Simulation summary

formula & symmetry & system & theory & energy relative to the unstrained cell [meV/atom] & mean in-plane stress, positive in tension [GPa] \\
\hline
Sc$_{2}$ZnAl$_{3}$ & #166 & +1.5% biaxial strain parallel to (0001), zero out-of-plane strain & PET-OMat-S (machine-learned potential) & 4.945 & 2.863 \\
alpha-Li$_{2}$O & - & biaxially strained by -3% in the (110) plane & DFT (r2SCAN) & 11.29 & -7.428 \\